Simulation summary

With LAK, we obtain for BaCaH4Ge2O8 [I-4, tetragonal] (remark: doubtful: it includes the strain energy of another functional's geometry) an energy of mixing from BaH2GeO4 and CaH2GeO4 in the I-42d structure of 28.50 meV/atom.